{"compound": "clean m-HfO₂(001)", "system": "C atom (in C3H9Si; bonded to 3 H and Si; C-Si 1.86 Å; one of 2 alike) of reacted SiHMe3 (split into C3H9Si (on Hf and O) and H (on Hf)), adsorbed at a surface density of 0.95 × 10¹⁴ per cm²", "method": "r²SCAN+rVV10", "remark": "the surface is metastable, as it has a lower form; other products may be lower", "minimum C–H bond length [Å]": 1.09, "maximum C–H bond length [Å]": 1.10, "z coordinate relative to the highest non-hydrogen atom of the slab without adsorbate [Å]": 2.2}
{"compound": "bare Ir(111) slab", "system": "surface Ir atom (bonded to 9 Ir, and to Ti of the adsorbate; 0.1 Å above the adsorbate-free surface's top heavy atom) beside the adsorbed product of the step Ti(NMe2)4 → Ti(NMe2)3* + NMe2*, adsorbed at a surface density of 0.98 × 10¹⁴ per cm²", "method": "PBEsol ΔSCF on r²SCAN+rVV10 geometries", "remark": "its lab check passed, but had no case like this; the product may have lower forms", "binding energy of the Ir 4f7/2 photoemission line (zero at the Fermi level, calibrated using one measured line) [eV]": 60.42, "ΔBE(Ir 4f7/2) vs. the substrate peak [eV]": -0.39}
{"compound": "a 3-atom Zn cluster on α-cristobalite SiO2(101) with 2.4 OSiMe3 and 2.4 OH per nm²", "system": "lowest form found, unreacted with the surface", "method": "rev-vdW-DF2", "remark": "the same calculation in r2SCAN+rVV10 missed its lab check; an atom lies within the surface", "formation energy per atom with respect to bulk metal [eV]": 0.91, "per-atom atomisation energy of the adsorbed cluster into gas-phase atoms, leaving the clean slab [eV]": 0.19}
{"compound": "pristine RuAl(110)", "system": "ordered monolayer of the thiol C18H38S (R-SH → RS* + ½ H2, R = octadecyl), Γ = 3.19 molecules nm⁻², 2/cell", "method": "rev-vdW-DF2", "remark": "this kind of calculation missed its lab check; r2SCAN+rVV10's magnetism here may be an artefact; such changes were mostly too negative", "work function change upon coating [eV]": -1.04}
{"compound": "GaN (gallium mononitride)", "system": "Mn–Li defect pair (Mn_{Ga}–Liᵢ), charge 0, spin 5/2, about Cs symmetry, nucleus: Mn with 4 N at 1.99 to 2.15 Å and 1 Li at 2.31 Å, part of the defect and with the most spin", "method": "HSE06", "remark": "transition-metal guests' couplings missed their lab check; the orbital term is left out, and may be large", "isotropic ⁵⁵Mn HFC a_iso [MHz]": -90.0, "⁵⁵Mn anisotropic hyperfine coupling b (A∥ = a + 2b) [MHz]": -0.61}
{"compound": "reaction Si₂Cl₆* → 2 SiCl₃* on Si-terminated CoSi₂(111) precovered with 5.4 Co per nm²", "system": "lateral cell area: 1.12 nm²", "method": "r²SCAN+rVV10//rev-vdW-DF2", "remark": "the same calculation in rev-vdW-DF2 missed its lab check on clean surfaces' barriers; may include the slab's own magnetism; the path may rise further; only an estimate, as no saddle converged", "forward activation barrier from the adsorbed reactant [eV]": 0.08, "TS energy vs. gas-phase reactant [eV]": -1.02}
{"compound": "Al(CH3)3 adsorbed on Al-terminated Al3Ti(110) precovered with 17.9 Ti per nm²", "system": "1.4 nm² cell", "method": "rev-vdW-DF2", "remark": "the surface itself rearranges; the program warned about an electronic state; an adsorbed state may be short-lived; it may split as it lands", "minimum adsorbate–surface Al–Ti distance [Å]": 2.76, "minimum adsorbate–surface C–Ti distance [Å]": 2.23, "longest Al–C bond in the adsorbed species [Å]": 2.28}
{"compound": "amorphous InGaZnO₄ surface with 6.9 OH groups per nm²", "system": "band of the wag of SiH2 bonded to N and O (one mode per cell) at the reacting site before the step O-SiH2(NHtBu)* + H2O → O-SiH2(OH)* + tBuNH2 (earlier: SiH2(NHtBu)2 binds at O-H and loses NHtBu as tBuNH2), A_cell = 1.2 nm²", "method": "r²SCAN+rVV10", "remark": "one small patch, and a learned potential made the glass", "relative contribution of the named vibration to the band [%]": 79}
{"compound": "bare AlN(10-10)", "system": "ordered monolayer of the phosphonic acid C11H25O4P (R-PO(OH)2 → RPO3H* + H*, R = 11-hydroxyundecyl, H* on a surface anion)", "method": "r²SCAN+rVV10 on rev-vdW-DF2 geometries", "remark": "not checked against measurements; a small difference, which magnifies errors; at one density or more, protons moved, so the layer isn't quite the equation's product", "energy change per molecule added on taking the packing density from 2.59 to 3.24 per nm² (negative if energy is released) [eV]": -7.5}
{"compound": "TiSi", "space_group": "Pnma", "system": "antisite disorder, long-range order parameter 0.75, where 1 is ordered and 0 random, begun with parallel moments", "method": "PBEsol", "remark": "the lattice partly rebuilt itself on relaxing; a cell changed shape, which a film might not allow; relaxed without spin", "rough proportion of the projected density of states (PDOS) at the Fermi energy due to titanium [%]": 93, "rough proportion of the projected density of states (PDOS) at the Fermi energy due to silicon [%]": 7}
{"compound": "Ge (germanium)", "system": "C–N defect pair (C_{Ge}–N_{Ge}), at the measured lattice, charge -2, spin 1/2, about C1 symmetry, nucleus: N with 1 C at 1.24 Å and 1 Ge at 1.86 Å, part of the defect, 4.2 Å from the atom with the most spin", "method": "PBEsol on HSE06 geometries", "remark": "probably depends on the cell's size; the sign means little, as η is near 1", "¹⁴N quadrupole coupling constant e²qQ/h [MHz]": -2.93}
{"compound": "clean GaAs(110)", "system": "gain peak (mostly the antisymmetric deformation of CH3 bonded to Si) in the infrared difference spectrum (after less before, reacting groups only, field normal to the surface, 20 cm-1 line width) of the step SiMe3(NMe2) → SiMe3* + NMe2*, A_cell = 1.4 nm²", "method": "r²SCAN+rVV10", "remark": "the product may have lower forms", "vibrational frequency in the harmonic approximation [cm^-1]": 1433}